Computed values

MACE-MPA-0 (machine-learned potential) predicts that an In_Ti center in tetragonal Ti2Ag (space group I4/mmm) (1 in 18) has a substitution energy E_sub of 0.20 eV.
DFT-r2SCAN predicts that a film, in (001) orientation, of LaIrGe2 (about 9 Å thick, with Cu for the outermost Ir) has a calculated band gap of 0.00 eV.
r²SCAN+rVV10 predicts that Ti substituting for Al in B2 IrAl (space group Pm-3m) (1 in 16) (remark: doubtful: the average over energy may be far from the value at the Fermi level itself, and can even change the other way) has a density of states N(E) averaged over approximately EF ± 0.4 eV of 0.421 states/eV per atom.
r²SCAN+D3(BJ) predicts that a sheet of Sn5S8Se2 (space group C2/m) (1 layer) has a formation energy from the elements of -0.49 eV atom⁻¹.
DFT-PBEsol gives a neutral v_Mo center (3-fold site) in trigonal Ta3Mo3Al2C4 (space group P-3m1) (48-atom cell, from the pure elements) a defect formation energy of 1.57 eV.
DFT-r2SCAN predicts that a (0001)-oriented trigonal CuZnAs surface (space group P-3m1) (21.6 Å film) has an E_surf of 0.56 J/m².
AM05 predicts that a Ni_B center in hexagonal Ca3BPO3 (space group P63/mmc) (1 in 6) (remark: doubtful: the moment doesn't fit the electron count, so bands are partly filled on this k-mesh) has a total magnetization of the cell of 2.84 μ_B and a maximum local spin moment of 1.394 μ_B.
DFT-r2SCAN predicts that tetragonal CaAg4Al8Si (space group P4mm) has a density of states N(E) averaged over approximately EF ± 0.4 eV of 0.266 states/eV per atom.
MACE-MPA-0 (machine-learned potential) gives rhombohedral PbSnSSe (space group R3m) a wavenumber of the lowest-lying optical phonon at the Brillouin zone centre (negative if imaginary) of 25.09 1/cm.
DFT (LDA) predicts that a (001) film of Ir2O2F3 (about 11 Å thick (on the ordered crystal's own axes), with Cl for the outermost F) has a degree of spin polarisation around EF of 8.33 % and a maximum local spin moment of 0.567 μ_B.
HISS gives a neutral Te_S center (site 1 of 4) in trigonal HfSnS2Te2 (space group P3m1) (36-atom cell) a density of states N(E) averaged over approximately EF ± 0.4 eV of 0.226 states/eV per atom.
DFT-r2SCAN gives hexagonal LuSeH (space group P-6m2) a bulk modulus B0 of 91 GPa.
PBEsol+DMFT predicts that monoclinic Ni3Bi2Te2 (space group C2/m) has a largest long-lived d-shell local moment in the paramagnetic state of 0.093 μ_B, a largest instantaneous d-shell magnetic moment of 0.977 μ_B and a quasiparticle mass enhancement factor m*/mb of 1.234.
DFT-r2SCAN gives a (110)-oriented tetragonal Mg3TaPd4 surface (space group P4/mmm) (6.2 Å film) a nearest-neighbor distance averaged over all atoms of 2.698 Å, a height difference between the highest and lowest nuclei in the film of 4.601 Å and a closest atom–atom distance of 2.652 Å.
DFT-HSE06 predicts that a neutral v_Cs center (site 1 of 2) in tetragonal CsFeF4 (space group P4/nmm) (24-atom cell) (remark: not the ground state) has a calculated maximum gap around the Fermi energy of 2.576 eV, a calculated E_LUMO − E_HOMO of 0.000 eV, a total magnetization of the cell of 19 μ_B and a maximum local spin moment of 3.872 μ_B.
DFT-PBEsol gives the (100) surface of YbGa2Al2 (space group I4/mmm) (4.1 Å film) (remark: doubtful) a density of states N(E) averaged over approximately EF ± 0.2 eV of 1.363 states/eV per atom.